Relaxed structures from a DFT study of Sc on Zn's site in Zn4SeS3 (P-43m)

They can include metastable forms and reference structures, such as a clean host or a free molecule. Learned potentials proposed many of the starting structures, and made any amorphous part.

A periodic cell (S18ScSe6Zn23, charge -1), relaxed in r2SCAN with forces of up to 0.11 eV/Å left:
48
Lattice="-5.4591 -5.4591 5.4591 -5.4591 5.4591 5.4591 -5.4591 0 -10.9182" pbc="T T T"
Zn -6.875 -1.382 -9.491
Zn -6.914 1.348 -6.804
S -8.078 -2.683 -5.64
S -8.217 2.735 -5.476
Se -10.92 -5.428 -5.416
Se -10.919 0.001 -5.432
Se -5.493 -0.041 -5.418
Zn -9.511 1.44 -4.047
Zn -4.081 1.354 -4.019
Sc -9.294 -3.907 -3.851
Zn -6.948 -1.502 -3.908
S -11.142 -2.697 -2.693
S -2.727 -0.01 -2.684
S -8.15 0.144 -2.716
S -10.934 2.732 -2.737
Zn -8.906 -1.973 -1.931
Zn -7.117 -3.84 -1.604
Zn -4.027 -1.409 -1.355
Zn -12.214 1.279 -1.426
Zn -6.843 1.467 -1.354
Zn -9.558 3.977 -1.31
Se -10.795 -0.109 -0.104
Se -5.471 -0.011 0.019
S -8.176 2.721 0.075
S -8.182 -2.719 0.22
Zn -12.182 -1.463 1.288
Zn -9.549 1.321 1.365
Zn -4.09 1.417 1.395
Zn -6.844 4.117 1.394
Zn -6.853 -1.371 1.493
S -2.769 0.014 2.72
S -10.8 2.724 2.738
S -5.468 2.753 2.737
S -10.882 -2.738 2.76
S -5.464 -2.74 2.774
S -13.567 -0.278 2.769
S -8.18 0.031 2.787
Zn -4.09 -1.366 4.031
Zn -6.888 -4.052 4.09
Zn -9.579 -1.326 4.085
Zn -6.856 1.43 4.088
S -8.248 -2.707 5.441
Se -11.025 0.096 5.393
S -8.183 2.724 5.513
Zn -6.957 -1.369 6.84
Zn -9.592 1.383 6.836
S -8.246 0.019 8.179
Zn -9.54 -1.376 9.534

A periodic cell (S18ScSe6Zn23, charge +1), relaxed in HSE06 with forces of up to 0.17 eV/Å left:
48
Lattice="-5.4591 -5.4591 5.4591 -5.4591 5.4591 5.4591 -5.4591 0 -10.9182" pbc="T T T"
Zn -6.907 1.375 -6.825
S -8.135 -2.667 -5.523
Se -10.916 -0.002 -5.458
Se -5.443 0.014 -5.477
S -8.198 2.733 -5.452
Zn -9.519 1.39 -4.064
Sc -9.488 -4.04 -4.041
Zn -6.808 -1.352 -4.035
S -10.975 -2.674 -2.684
S -8.192 -0.001 -2.733
S -2.728 -0.009 -2.731
S -10.905 2.734 -2.743
S -5.441 2.708 -2.723
Zn -9.495 -1.356 -1.353
Zn -4.061 -1.393 -1.395
Zn -12.275 1.377 -1.448
Zn -6.851 1.392 -1.395
Zn -6.807 -4.04 -1.349
Zn -9.53 4.003 -1.35
S -8.188 -2.732 -0.001
Se -10.928 0.015 0.015
Se -5.46 -0.004 -0.002
S -8.177 2.707 0.016
Zn -9.504 -4.066 1.402
Zn -12.265 -1.455 1.384
Zn -6.862 -1.387 1.395
Zn -9.509 1.395 1.417
Zn -4.077 1.406 1.383
Zn -6.857 4.059 1.403
S -5.465 -2.729 2.719
S -8.185 -0.002 2.734
S -2.729 0.012 2.708
S -10.918 2.728 2.73
S -5.463 2.722 2.728
S -13.592 -0.063 2.782
Zn -6.893 -4.031 4.023
Zn -4.096 -1.357 4.005
Zn -4.044 4.028 4.026
Zn -9.517 -1.395 4.052
Zn -6.86 1.397 4.06
Se -5.49 5.432 5.426
S -8.195 -2.732 5.453
Se -10.906 -0.016 5.47
S -8.193 2.726 5.453
Zn -6.911 -1.358 6.822
Zn -9.528 1.407 6.849
Zn -6.892 4.029 6.873
S -8.203 0.012 8.192

A periodic cell (S18ScSe6Zn23, net moment 1 μB), relaxed in HSE06:
48
Lattice="-5.4591 -5.4591 5.4591 -5.4591 5.4591 5.4591 -5.4591 0 -10.9182" pbc="T T T"
Zn -6.92 1.356 -6.833
S -8.071 -2.629 -5.621
Se -5.441 0.004 -5.469
S -8.216 2.719 -5.471
Se -10.889 -5.414 -5.396
Zn -9.519 1.397 -4.064
Zn -6.835 -1.391 -4.027
Sc -9.276 -3.849 -3.861
S -10.916 2.719 -2.752
S -11.092 -2.649 -2.676
S -8.179 0.022 -2.738
S -2.709 -0.016 -2.711
S -5.431 2.692 -2.725
Zn -6.942 -3.986 -1.467
Zn -9.449 -1.481 -1.463
Zn -12.262 1.334 -1.461
Zn -4.047 -1.404 -1.388
Zn -6.855 1.402 -1.391
Zn -9.537 3.975 -1.351
Se -10.878 -0.039 -0.033
Se -5.465 -0.013 0.004
S -8.176 2.699 0.035
S -8.188 -2.728 0.055
Zn -12.242 -1.49 1.34
Zn -9.492 -4.089 1.421
Zn -6.865 -1.387 1.427
Zn -1.397 -1.394 1.389
Zn -9.52 1.366 1.402
Zn -4.085 1.417 1.387
Zn -6.842 4.077 1.387
S -5.478 -2.738 2.736
S -2.748 0.009 2.692
S -10.884 2.73 2.722
S -5.463 2.742 2.735
S -13.55 -0.199 2.79
S -8.191 0.003 2.751
Zn -4.099 -1.36 3.996
Zn -6.858 -4.071 4.086
Zn -9.555 -1.376 4.061
Zn -6.862 1.413 4.062
Zn -4.091 4.081 4.078
S -8.225 -2.727 5.435
Se -10.961 0.04 5.423
Se -5.47 -0.005 5.459
S -8.187 2.728 5.471
Zn -6.959 -1.354 6.817
Zn -9.561 1.409 6.835
S -8.243 0.02 8.181

A periodic cell (S18ScSe6Zn23, charge -1), relaxed in HSE06:
48
Lattice="-5.4591 -5.4591 5.4591 -5.4591 5.4591 5.4591 -5.4591 0 -10.9182" pbc="T T T"
Zn -6.975 1.389 -6.831
S -8.109 -2.642 -5.558
Se -5.454 0.065 -5.487
S -8.269 2.753 -5.484
Se -10.947 -5.39 -5.397
Zn -6.843 -1.334 -4.026
Zn -9.567 1.461 -4.043
Sc -9.379 -3.851 -3.804
S -5.418 -2.684 -2.761
S -8.188 0.115 -2.762
S -11.237 -2.635 -2.744
S -2.754 -0.003 -2.671
S -10.987 2.747 -2.719
S -5.486 2.74 -2.698
Zn -7.385 -3.585 -1.784
Zn -9.183 -1.8 -1.748
Zn -4.099 -1.387 -1.361
Zn -12.282 1.313 -1.401
Zn -6.908 1.463 -1.37
Zn -9.559 4.006 -1.358
Se -10.815 -0.116 -0.145
Se -5.523 0.018 0.028
S -8.227 2.738 0.06
S -8.198 -2.658 0.28
Zn -12.227 -1.449 1.277
Zn -1.449 -1.363 1.422
Zn -9.601 1.344 1.359
Zn -4.139 1.452 1.395
Zn -6.867 4.164 1.353
Zn -9.534 -4.052 1.484
Zn -6.885 -1.312 1.55
S -13.609 -0.237 2.71
S -2.814 0.028 2.716
S -5.52 2.793 2.728
S -5.495 -2.707 2.8
S -8.253 0.08 2.807
Zn -6.928 -4.024 4.101
Zn -4.115 -1.353 4.063
Zn -9.674 -1.278 4.104
Zn -6.915 1.483 4.082
Se -11.126 0.176 5.343
S -8.316 -2.676 5.427
Se -5.516 0.047 5.471
S -8.243 2.761 5.514
Zn -7.055 -1.292 6.794
Zn -9.68 1.406 6.81
S -8.311 0.076 8.183
Zn -9.592 -1.344 9.527

A periodic cell (S18ScSe6Zn23, net moment 1 μB), relaxed in HSE06:
48
Lattice="-5.4591 -5.4591 5.4591 -5.4591 5.4591 5.4591 -5.4591 0 -10.9182" pbc="T T T"
Zn -6.884 1.404 -6.856
S -8.108 -2.605 -5.56
Se -5.422 0.028 -5.494
S -8.199 2.721 -5.456
Zn -6.819 -1.342 -4.081
Zn -9.521 1.391 -4.067
Sc -9.443 -4.033 -3.99
S -5.474 -2.718 -2.731
S -11.015 -2.606 -2.654
S -8.185 0.005 -2.733
S -2.724 -0.016 -2.738
S -10.911 2.723 -2.747
S -5.42 2.685 -2.726
Zn -6.826 -4.064 -1.372
Zn -4.061 -1.401 -1.404
Zn -9.532 -1.347 -1.367
Zn -12.304 1.408 -1.424
Zn -6.852 1.389 -1.397
Zn -9.515 3.989 -1.359
S -8.184 -2.719 -0.018
Se -10.939 0.025 0.03
Se -5.456 -0.01 -0.005
S -8.18 2.685 0.032
Zn -9.48 -4.069 1.385
Zn -12.266 -1.472 1.394
Zn -6.866 -1.393 1.393
Zn -9.529 1.394 1.433
Zn -4.057 1.404 1.37
Zn -6.854 4.044 1.402
S -5.476 -2.719 2.727
S -8.194 -0.009 2.734
S -2.719 0.024 2.691
S -5.458 2.701 2.713
S -13.53 -0.151 2.835
Zn -6.866 -4.063 4.05
Zn -4.067 -1.35 4.004
Zn -4.07 4.035 4.038
Zn -9.519 -1.407 4.057
Zn -6.863 1.395 4.056
S -8.183 -2.725 5.449
S -8.213 2.707 5.449
Se -5.504 5.397 5.414
Se -10.906 -0.017 5.476
Se -5.466 0.002 5.451
Zn -6.883 4.032 6.842
Zn -6.912 -1.347 6.855
Zn -9.541 1.409 6.868
S -8.22 0.029 8.203

A periodic cell (S18ScSe6Zn23, charge -3), relaxed in HSE06:
48
Lattice="-5.4591 -5.4591 5.4591 -5.4591 5.4591 5.4591 -5.4591 0 -10.9182" pbc="T T T"
Zn -6.795 -1.339 -9.517
Zn -9.441 -1.418 -6.886
Zn -6.814 1.31 -6.819
S -7.989 -2.825 -5.863
S -8.177 2.71 -5.552
Se -10.818 -5.369 -5.399
Se -10.833 -0.01 -5.441
Se -5.549 -0.101 -5.339
Zn -4.09 1.326 -4.015
Zn -9.438 1.481 -4.045
Sc -9.124 -3.764 -3.836
Zn -7.374 -1.619 -3.748
S -10.891 2.753 -2.775
S -11.119 -2.719 -2.745
S -2.722 -0.012 -2.625
S -8.15 0.345 -2.566
Zn -9.089 -1.846 -1.844
Zn -7.412 -3.722 -1.635
Zn -12.151 1.189 -1.559
Zn -4.091 -1.428 -1.361
Zn -14.96 -1.343 -1.393
Zn -6.824 1.616 -1.266
Zn -9.549 4.07 -1.33
Se -10.738 -0.149 -0.139
Se -5.48 0.024 0.056
S -8.21 2.802 0.154
S -8.19 -2.648 0.372
Zn -12.17 -1.495 1.26
Zn -9.613 1.37 1.392
Zn -4.062 1.437 1.401
Zn -6.826 4.161 1.432
Zn -6.858 -1.311 1.587
S -13.532 -0.347 2.686
S -2.731 0.024 2.686
S -10.844 -2.713 2.78
S -5.439 -2.716 2.776
S -8.191 0.115 2.841
S -10.872 2.722 2.773
S -5.449 2.769 2.756
Zn -6.83 -4.064 4.096
Zn -9.594 -1.272 4.102
Zn -6.815 1.447 4.147
S -8.246 -2.716 5.392
Se -11.069 0.137 5.389
S -8.165 2.768 5.528
Zn -6.904 -1.417 6.77
Zn -9.595 1.398 6.815
S -8.228 -0.035 8.065

A periodic cell (S18ScSe6Zn23, charge -2, net moment 1 μB), relaxed in HSE06:
48
Lattice="-5.4591 -5.4591 5.4591 -5.4591 5.4591 5.4591 -5.4591 0 -10.9182" pbc="T T T"
Zn -6.828 -1.361 -9.498
Zn -6.85 1.326 -6.765
S -8.045 -2.688 -5.701
S -8.19 2.751 -5.492
Se -10.886 -5.411 -5.428
Se -10.882 0.009 -5.437
Se -5.543 -0.095 -5.335
Zn -9.493 1.486 -4.053
Zn -4.091 1.323 -4.036
Sc -9.308 -3.865 -3.843
Zn -7.239 -1.747 -3.683
S -11.153 -2.668 -2.676
S -2.695 0.002 -2.676
S -8.156 0.221 -2.696
S -10.901 2.765 -2.732
Zn -9.096 -1.832 -1.808
Zn -7.264 -3.703 -1.722
Zn -14.968 -1.354 -1.395
Zn -4.016 -1.392 -1.359
Zn -12.193 1.302 -1.441
Zn -6.83 1.519 -1.358
Zn -9.547 4.06 -1.29
Se -10.768 -0.116 -0.119
Se -5.461 0.015 0.019
S -8.165 2.748 0.089
S -8.185 -2.716 0.239
Zn -12.185 -1.439 1.314
Zn -9.537 1.334 1.363
Zn -4.065 1.437 1.394
Zn -6.808 4.141 1.387
Zn -6.849 -1.353 1.487
S -2.734 0.04 2.705
S -5.449 2.766 2.741
S -10.846 -2.722 2.755
S -5.445 -2.709 2.758
S -13.529 -0.26 2.784
S -8.164 0.048 2.795
S -10.757 2.719 2.755
Zn -4.032 -1.37 4.026
Zn -6.848 -4.039 4.084
Zn -9.58 -1.297 4.099
Zn -6.833 1.439 4.099
S -8.229 -2.696 5.427
Se -11.031 0.131 5.378
S -8.159 2.747 5.516
Zn -6.939 -1.355 6.828
Zn -9.588 1.394 6.818
S -8.227 0.042 8.156

A periodic cell (S18ScSe6Zn23, charge +1), relaxed in DD-RSH-CAM:
48
Lattice="-5.4591 -5.4591 5.4591 -5.4591 5.4591 5.4591 -5.4591 0 -10.9182" pbc="T T T"
Zn -6.906 1.375 -6.824
S -8.136 -2.667 -5.522
Se -5.443 0.014 -5.474
S -8.199 2.734 -5.451
Zn -9.518 1.39 -4.063
Sc -9.485 -4.034 -4.038
Zn -6.808 -1.352 -4.033
S -10.973 -2.674 -2.684
S -8.189 0.002 -2.731
S -2.729 -0.011 -2.733
S -10.906 2.736 -2.745
S -5.444 2.709 -2.722
Zn -9.492 -1.355 -1.353
Zn -4.059 -1.395 -1.395
Zn -12.274 1.377 -1.447
Zn -6.85 1.392 -1.393
Zn -9.531 4.004 -1.35
Zn -6.806 -4.036 -1.35
S -8.188 -2.731 0.001
Se -10.925 0.014 0.015
Se -5.46 -0.008 -0.003
S -8.177 2.71 0.014
Zn -9.504 -4.065 1.404
Zn -12.265 -1.454 1.383
Zn -6.862 -1.389 1.397
Zn -9.506 1.396 1.417
Zn -4.079 1.404 1.382
Zn -6.856 4.056 1.403
S -5.465 -2.732 2.719
S -8.186 -0.005 2.734
S -2.73 0.013 2.709
S -10.915 2.73 2.729
S -5.462 2.721 2.729
S -13.591 -0.06 2.783
Zn -6.896 -4.031 4.021
Zn -4.098 -1.357 4.005
Zn -4.043 4.028 4.024
Zn -9.517 -1.397 4.053
Zn -6.861 1.396 4.058
Se -5.495 5.428 5.42
S -8.195 -2.733 5.455
Se -10.908 -0.018 5.468
Se -5.458 0.001 5.459
S -8.191 2.724 5.452
Zn -6.91 -1.357 6.822
Zn -9.528 1.406 6.846
Zn -6.894 4.029 6.873
S -8.203 0.013 8.191

A periodic cell (S18ScSe6Zn23, net moment 1 μB), relaxed in DD-RSH-CAM:
48
Lattice="-5.4591 -5.4591 5.4591 -5.4591 5.4591 5.4591 -5.4591 0 -10.9182" pbc="T T T"
Zn -6.92 1.351 -6.831
S -8.082 -2.645 -5.614
Se -5.446 -0.003 -5.463
S -8.216 2.721 -5.475
Se -10.874 -5.4 -5.39
Zn -9.519 1.401 -4.064
Zn -6.845 -1.403 -4.02
Sc -9.284 -3.851 -3.851
S -10.92 2.72 -2.751
S -11.09 -2.657 -2.681
S -8.178 0.03 -2.739
S -2.704 -0.017 -2.706
S -5.43 2.694 -2.724
Zn -6.948 -3.976 -1.477
Zn -9.439 -1.485 -1.47
Zn -12.265 1.331 -1.461
Zn -4.044 -1.404 -1.386
Zn -6.855 1.405 -1.391
Zn -9.54 3.974 -1.349
Se -10.873 -0.045 -0.042
Se -5.466 -0.013 0.003
S -8.174 2.701 0.038
S -8.189 -2.73 0.061
Zn -12.24 -1.489 1.337
Zn -9.493 -4.094 1.425
Zn -6.865 -1.387 1.428
Zn -1.391 -1.387 1.39
Zn -9.518 1.361 1.398
Zn -4.087 1.418 1.388
Zn -6.84 4.081 1.385
S -5.478 -2.74 2.735
S -2.749 0.007 2.692
S -10.873 2.729 2.72
S -5.464 2.745 2.737
S -13.56 -0.196 2.781
S -8.189 0.004 2.753
Zn -4.098 -1.365 3.998
Zn -6.855 -4.069 4.088
Zn -9.557 -1.372 4.062
Zn -6.86 1.413 4.063
Zn -4.09 4.083 4.077
S -8.229 -2.728 5.434
Se -10.969 0.048 5.413
Se -5.467 -0.006 5.46
S -8.18 2.732 5.474
Zn -6.959 -1.355 6.813
Zn -9.562 1.411 6.83
S -8.246 0.02 8.177

A periodic cell (S18ScSe6Zn23, charge -1), relaxed in DD-RSH-CAM:
48
Lattice="-5.4591 -5.4591 5.4591 -5.4591 5.4591 5.4591 -5.4591 0 -10.9182" pbc="T T T"
Zn -6.971 1.385 -6.831
S -8.112 -2.661 -5.553
Se -5.462 0.054 -5.479
S -8.27 2.753 -5.491
Se -10.941 -5.379 -5.39
Zn -6.856 -1.348 -4.008
Zn -9.57 1.47 -4.041
Sc -9.38 -3.852 -3.8
S -11.234 -2.639 -2.753
S -8.192 0.125 -2.758
S -2.749 -0.005 -2.665
S -5.485 2.74 -2.7
S -10.993 2.75 -2.712
Zn -7.361 -3.603 -1.76
Zn -9.191 -1.785 -1.731
Zn -4.097 -1.391 -1.359
Zn -12.282 1.302 -1.403
Zn -6.908 1.467 -1.367
Zn -9.556 4.007 -1.358
Se -10.799 -0.134 -0.166
Se -5.523 0.017 0.026
S -8.226 2.74 0.065
S -8.198 -2.657 0.286
Zn -12.22 -1.454 1.266
Zn -6.868 4.172 1.346
Zn -1.447 -1.358 1.426
Zn -9.599 1.331 1.35
Zn -4.141 1.453 1.396
Zn -9.536 -4.061 1.485
Zn -6.881 -1.308 1.554
S -13.609 -0.237 2.697
S -2.818 0.029 2.718
S -10.862 2.764 2.697
S -5.52 2.804 2.725
S -5.493 -2.711 2.801
S -8.252 0.083 2.811
Zn -6.93 -4.018 4.104
Zn -4.111 -1.359 4.068
Zn -9.683 -1.27 4.099
Zn -6.91 1.488 4.081
Se -11.147 0.195 5.321
S -8.327 -2.67 5.423
Se -5.511 0.049 5.471
S -8.236 2.763 5.518
Zn -7.057 -1.289 6.789
Zn -9.688 1.409 6.798
S -8.32 0.081 8.174
Zn -9.59 -1.339 9.527

A periodic cell (S18ScSe6Zn23, charge -2, net moment 1 μB), relaxed in DD-RSH-CAM with forces of up to 0.12 eV/Å left:
48
Lattice="-5.4591 -5.4591 5.4591 -5.4591 5.4591 5.4591 -5.4591 0 -10.9182" pbc="T T T"
Zn -6.827 -1.357 -9.495
Zn -9.485 -1.376 -6.887
Zn -6.849 1.317 -6.761
S -8.046 -2.705 -5.689
S -8.191 2.752 -5.499
Se -10.886 -5.406 -5.425
Se -10.879 0.008 -5.437
Se -5.557 -0.115 -5.32
Zn -9.495 1.491 -4.054
Zn -4.097 1.308 -4.03
Sc -9.316 -3.867 -3.834
Zn -7.216 -1.733 -3.69
S -11.158 -2.673 -2.676
S -2.69 0.001 -2.669
S -8.155 0.225 -2.698
S -10.905 2.766 -2.728
Zn -9.111 -1.808 -1.783
Zn -7.245 -3.712 -1.707
Zn -4.014 -1.395 -1.357
Zn -14.967 -1.347 -1.396
Zn -12.191 1.292 -1.443
Zn -6.828 1.523 -1.357
Zn -9.547 4.058 -1.289
Se -10.752 -0.137 -0.139
Se -5.462 0.014 0.016
S -8.164 2.749 0.092
S -8.191 -2.724 0.247
Zn -12.182 -1.445 1.307
Zn -9.534 1.321 1.353
Zn -4.068 1.44 1.393
Zn -6.809 4.149 1.383
Zn -6.849 -1.352 1.486
S -2.738 0.042 2.705
S -5.449 2.775 2.739
S -10.843 -2.721 2.754
S -5.444 -2.707 2.759
S -13.532 -0.26 2.774
S -8.16 0.051 2.797
S -10.743 2.71 2.751
Zn -6.847 -4.032 4.087
Zn -9.586 -1.287 4.094
Zn -6.828 1.443 4.099
S -8.239 -2.689 5.423
Se -11.049 0.148 5.36
S -8.154 2.748 5.519
Zn -6.94 -1.355 6.824
Zn -9.596 1.4 6.809
S -8.234 0.046 8.146

A periodic cell (S18ScSe6Zn23, net moment 1 μB), relaxed in DD-RSH-CAM:
48
Lattice="-5.4591 -5.4591 5.4591 -5.4591 5.4591 5.4591 -5.4591 0 -10.9182" pbc="T T T"
Zn -6.883 1.405 -6.86
S -8.113 -2.608 -5.554
Se -5.421 0.031 -5.496
S -8.2 2.721 -5.458
Zn -6.818 -1.34 -4.082
Zn -9.521 1.39 -4.067
Sc -9.44 -4.032 -3.985
S -5.476 -2.718 -2.732
S -11.01 -2.609 -2.661
S -8.185 0.005 -2.733
S -2.722 -0.016 -2.737
S -10.911 2.724 -2.748
S -5.42 2.684 -2.726
Zn -6.826 -4.065 -1.372
Zn -4.062 -1.401 -1.404
Zn -9.533 -1.346 -1.367
Zn -12.306 1.41 -1.422
Zn -6.852 1.389 -1.397
Zn -9.517 3.989 -1.359
S -8.185 -2.719 -0.02
Se -10.94 0.027 0.03
Se -5.456 -0.01 -0.004
S -8.179 2.685 0.032
Zn -9.479 -4.069 1.385
Zn -12.265 -1.473 1.391
Zn -6.867 -1.393 1.392
Zn -9.529 1.394 1.434
Zn -4.058 1.404 1.37
Zn -6.854 4.044 1.403
S -5.478 -2.719 2.727
S -8.194 -0.009 2.734
S -2.72 0.022 2.691
S -5.458 2.702 2.715
S -13.532 -0.149 2.832
Zn -4.069 -1.352 4.005
Zn -4.07 4.037 4.04
Zn -6.864 -4.065 4.052
Zn -9.52 -1.407 4.057
Zn -6.863 1.395 4.057
S -8.183 -2.725 5.448
S -8.213 2.707 5.448
Se -5.499 5.401 5.42
Se -10.906 -0.017 5.476
Se -5.465 0.001 5.452
Zn -6.883 4.033 6.841
Zn -6.912 -1.347 6.853
Zn -9.542 1.409 6.869
S -8.221 0.029 8.204

A periodic cell (S18ScSe6Zn23, charge -3), relaxed in DD-RSH-CAM:
48
Lattice="-5.4591 -5.4591 5.4591 -5.4591 5.4591 5.4591 -5.4591 0 -10.9182" pbc="T T T"
Zn -6.793 -1.334 -9.512
Zn -9.425 -1.433 -6.862
Zn -6.812 1.296 -6.818
S -7.977 -2.865 -5.843
S -8.179 2.704 -5.562
Se -10.814 -5.36 -5.393
Se -10.827 -0.011 -5.438
Se -5.566 -0.122 -5.323
Zn -4.093 1.314 -4.016
Zn -9.434 1.478 -4.041
Sc -9.135 -3.761 -3.828
Zn -7.361 -1.598 -3.76
S -10.891 2.755 -2.771
S -11.127 -2.731 -2.748
S -2.72 -0.013 -2.615
S -8.143 0.35 -2.551
Zn -9.103 -1.831 -1.826
Zn -7.402 -3.741 -1.615
Zn -12.139 1.164 -1.574
Zn -4.098 -1.434 -1.364
Zn -14.955 -1.334 -1.392
Zn -6.817 1.628 -1.253
Zn -9.547 4.078 -1.334
Se -10.716 -0.175 -0.162
Se -5.478 0.026 0.058
S -8.215 2.813 0.16
S -8.192 -2.644 0.38
Zn -12.161 -1.508 1.243
Zn -9.618 1.362 1.38
Zn -4.061 1.442 1.405
Zn -6.826 4.171 1.431
Zn -6.856 -1.3 1.593
S -13.534 -0.344 2.657
S -2.74 0.017 2.691
S -10.84 -2.712 2.777
S -5.434 -2.71 2.781
S -8.192 0.131 2.843
S -10.879 2.715 2.765
S -5.449 2.78 2.757
Zn -6.829 -4.056 4.098
Zn -9.602 -1.258 4.094
Zn -6.808 1.454 4.153
S -8.261 -2.712 5.382
Se -11.091 0.156 5.37
S -8.163 2.777 5.528
Zn -6.904 -1.422 6.76
Zn -9.604 1.408 6.805
S -8.238 -0.034 8.046
